MACE-MPA-0 (machine-learned potential) run on Pb3SnS4 (P4/mmm), Pm-3m order (remark: doubtful: the cells may differ in a second way, such as a distortion that only some of them made, so their differences needn't come from the stated change) finished: ΔE vs. Pmn21 order = 5.566 meV atom⁻¹
GGA-PBEsol run on SiCP2 (P1) finished: ΔE vs. Pmn21 order = -126.9 meV atom⁻¹
GGA-PBEsol run on Mg2TiSiN4 (Pmc21) finished: ΔE vs. Pmn21 order = -13.66 meV atom⁻¹
r²SCAN run on AgInS2 (Ama2) finished: ΔE vs. Pmn21 order = -28.36 meV atom⁻¹